Task: estimate the B3LYP-D4/C-PCM with 12 explicit outer waters result for aqueous [Fe(NH3)3(OH)(H2O)2]²⁺ (octahedral, sextet).
Answer: dav(Fe–N_ammine) 2.157 Å, average Fe–OH bond length 1.908 Å, mean Fe–O(water) bond distance 2.115 Å, number of H-bonds donated to outer-shell waters 9 and number of HOH···solute hydrogen bonds from the outer waters 3